Simulation summary

| crystal | symmetry | case | theory | remark | isotropic ¹⁷⁷Hf hyperfine coupling a [MHz] | axial ¹⁷⁷Hf hyperfine coupling b (A∥ = a + 2b) [MHz] |
|---|---|---|---|---|---|---|
| monoclinic hafnium oxide | P2₁/c | (Si_Hf + Ca_Hf) complex, charge -1, spin 1/2, about C1 symmetry, nucleus: Hf with 7 O at 2.02 to 2.33 Å, 3.54 Å from the atom with the most spin | PBEsol on HSE06 geometries | this charge is never the stable one; the isotropic part lacks core polarization | -9.52 | 0.67 |